First-principles data

| Formula | Symmetry | System | Method | Remark | Result |
|---|---|---|---|---|---|
| Ca3N2 | P-3m1 | (11-20) surface, 11.5 Å thick film | DFT (PBEsol) | - | CBM depth below vacuum 2.06 eV |
| ordered Hf0.8Ti0.2C | I4/m | - | DFT (PBEsol) | - | mean atomic volume 11.8 Å3/atom |
| In5AlAs6 | R3 | neutral Cu at an interstitial site (Cu(i)), relative to the pure elements, supercell of 24 atoms | DFT-LDA | doubtful: it includes the strain energy of another functional's geometry | E_form 1.37 eV |
| K2TlAsCl6 | R3 | Rb substituting for K (site 1 of 2), 1 in 6 | r2SCAN meta-GGA | - | energy of substitution -0.08 eV |
| hexagonal AgNiO2 | P63/mmc | neutral O vacancy (VO), supercell of 32 atoms | r2SCAN+rVV10 | - | net spin magnetic moment per cell 8 Bohr magnetons |
| Ba3NiO4 | R-3c | Co replacing Ni (CoNi), 1/4 substitution | r2SCAN+rVV10 | doubtful: the run may have ended in a false, metastable or unconverged electronic or spin state | energy of substitution -0.09 eV |
| TiTa6W5 | Immm | neutral antisite Ti on the Ta sublattice (TiTa) (next to 1 Ti and 7 W), relative to the pure elements, supercell of 24 atoms | r2SCAN meta-GGA | - | E_form 0.33 eV |
| Ag3VSe4 | P-43m | - | HSE06 hybrid DFT | - | mass density 4.704 g/cc; mean nearest-neighbor separation 2.445 Å; unit cell dimension a 6.247 Å; average distance from Ag to its 4 nearest neighbors 2.608 Å |
| Au4Cu4Ge | I4/mmm | Cd replacing Au (CdAu), 1/12 substitution | PET-OMAD-S (machine-learned potential) | - | energy of substitution 0.04 eV |
| IrRhIn2 | Fm-3m | (110) surface, 11.3 Å thick film | HISS+SOC | - | calculated band gap 0.00 eV |
| Sn5Ge9 | Imm2 | In replacing Sn (InSn) (site 3 of 5), 1/10 substitution | rev-vdW-DF2 | - | density of states within about 0.4 eV of the Fermi energy 0.179 states/eV per atom |
| Ba2Ag2S2Se | C2/m | - | r2SCAN meta-GGA | - | mean atomic volume 28.6 Å3/atom |